Calculated properties

According to r2SCAN+rVV10, As2BK3 (C2/c, monoclinic) has a mean on site force constant (K) of 27 N/m, a mean on site force constant (B) of 252 N/m and a mean on site force constant (As) of 144 N/m.
According to HSE06 with spin–orbit coupling, holes in scheelite-type O4VY (I41/a, tetragonal) has a highest power factor over relaxation time (300 K) of 21 ×10¹⁰ W/(m K² s), a highest power factor over relaxation time (600 K) of 38 ×10¹⁰ W/(m K² s) and a highest power factor over relaxation time (900 K) of 43 ×10¹⁰ W/(m K² s).
According to DFT (r2SCAN), PtZn3 (I4/mmm, tetragonal) has a theoretical band gap of 0.0 eV.
According to DFT (r2SCAN), Al2MnSSe3 (P1, triclinic) (evaluated at temperature T = 600 K) has a cubic forces at classical thermal displacements percent of harmonic of 26, a four phonon percent of heat carrying phonons scattering of 16 and a tunnelling percent of conductivity of 3.